{"compound": "MgCN2", "space_group": "R-3m", "method": "r2SCAN with independent particles and HSE06's gap", "difference in optical absorption threshold between polarizations [eV]": 0.09, "high-frequency dielectric constant ε_∞ in the independent-particle approximation": 3.52, "theoretical maximum solar cell efficiency for a film 500 nm thick [%]": 0.0, "linear absorption coefficient at a wavelength of 589 nm [per μm]": 0.00}
{"compound": "TaTe4I", "space_group": "P-1", "method": "r2SCAN with independent particles and HSE06's gap", "difference in optical absorption threshold between polarizations [eV]": 0.18, "high-frequency dielectric constant ε_∞ in the independent-particle approximation": 16.94, "theoretical maximum solar cell efficiency for a film 500 nm thick [%]": 21.2, "linear absorption coefficient at a wavelength of 589 nm [per μm]": 36.22}